Simulation summary

At the r2SCAN, from the optical spectrum level, MgTaN2 in I41/amd shows a free-carrier plasma frequency ωp of 5.56 eV. According to r²SCAN, Ca₂ScTaO₆ (calcium scandium tantalum oxide) in P2₁/c has a net magnetization of 0.00 Bohr magnetons per atom. At the r²SCAN level, intermetallic Ta₆RhAu in Pm-3 shows a median-to-maximum ratio of the plasma frequencies along the three principal axes of 1, an integrated solar absorptance A_sol of an optically flat surface of 34 %, a T_vis (daylight, 10 nm thick film) of 12 %, a localized surface plasmon resonance quality factor −ε1/ε2 at 633 nm of 0.03, a R(633 nm) of 63 % and a polarised reflectance contrast ΔR at 633 nm of 0 points. According to r²SCAN, CuMgVO₄ (copper magnesium vanadium oxide) in Cmcm has an E_form of -2.28 eV atom⁻¹. According to r²SCAN, intermetallic Pr₃NiGa in Pmc2₁ (remark: 4f moments left out) has a net magnetization of 0.00 Bohr magnetons per atom. According to r²SCAN, YAl2Ge2 in P-3m1 has a spin polarization P of the electric current (P < 0 for minority spin) of 0.00 %, a lowest Drude plasma frequency in any crystal direction of 1.81 eV, a max. eigenvalue of the ωp tensor of 5.78 eV, a product of bulk resistivity and electron mean free path of 18.0 10⁻¹⁶ Ω m², a resistivity × electron MFP, best axis of 12.9 10⁻¹⁶ Ω m² and a ρ0λ along the worst transport axis of 92.4 10⁻¹⁶ Ω m². According to Boltzmann equation in r2SCAN, ZnBe2Te3 in Imm2 (temperature: 300) has a κl,avg at T = 300 K (r²SCAN) of 20.25 W/(m K), a minimum over directions of the lattice thermal conductivity κl at 300 K from r2SCAN Boltzmann transport of 17.62 W/(m K), a ratio of largest to smallest principal lattice thermal conductivity at 300 K from the phonon Boltzmann equation at the r²SCAN level of 1.33, a mode-averaged phonon linewidth normalized by frequency at 300 K with the r2SCAN meta-GGA of 0.6 % and a wave-like tunneling fraction of the lattice thermal conductivity at 300 K from the Boltzmann transport equation with r2SCAN of 0.33 %. At the r2SCAN+rVV10 level, SbTe₅ in P2/m shows a D_calc of 6.64 g/cm3, an energy relative to the most stable decomposition products of 67 meV atom⁻¹, an E_coh of 2.54 eV atom⁻¹ and an electronic density of states at the Fermi level N(EF) of 0.46 per eV per atom.